Calculated properties

Compound; Space group; System; Theory; Remark; Result
CuF5PdRb; Imma; neutral V_Pd, 32-atom simulation cell, with respect to the elemental phases; SevenNet-0 (machine-learned potential); -; formation enthalpy 1.2 eV
Cu3Zn; I4/mmm; Li_Zn, 1 in every 9 substituted; MACE-MPA-0 (machine-learned potential); -; energy of substitution 0.1 eV
CaO6Pb2Ru; P21/c; neutral V_O (site 1 of 3), 40 atoms/cell; PBEsol+DMFT; -; "long-time d-shell moment in the paramagnet (maximum over sites) 1.854 Bohr magnetons; instantaneous d-shell moment (maximum over sites) 2.342 Bohr magnetons"
Bi2Sb2TeSe5; -; sheet; r2SCAN meta-GGA; doubtful; hole conductivity effective mass (directional harmonic mean) 0.935 m_e
ordered Ba0.5Ca0.5SrZnBi2; Cm; -; PET-OMat-S+D3(BJ) (machine-learned potential); -; "S-wave velocity of the polycrystalline material 1.529 km s⁻¹; θD^el 158.5 K"
Pd3S2; R32; (10-11) facet, film thickness 13.1 Å; HSE06 hybrid DFT; -; work function 5.0 eV
Ga2Pd7Sc; I4/mmm; (100) facet, film thickness 6.0 Å; DFT (PBEsol); -; work function 4.6 eV
FFrO2Se; P21/m; -; r2SCAN+D3(BJ)-ATM; -; formation energy per atom -1.6 eV atom⁻¹